Simulation summary

beryllium and titanium co-doped GaN, hexagonal BN-like polymorph with planarity enforced, 8.33% and 8.33% of cation sites respectively, zero stress, one Ga$_{40}$Be$_4$Ti$_4$N$_{48}$ special quasirandom structure (SQS); DFT-PBEsol (remark: not checked against measurements); ΔE vs. wurtzite (B4): 352.8 meV per formula unit
cubic zinc-blende AlN with 8.33% of the cations substituted by Be and 8.33% by Hf, zero stress, one Al$_{40}$Be$_4$Hf$_4$N$_{48}$ special quasirandom structure (SQS); r²SCAN+rVV10 (remark: not checked against measurements); ΔE vs. wurtzite (B4): 43.9 meV per formula unit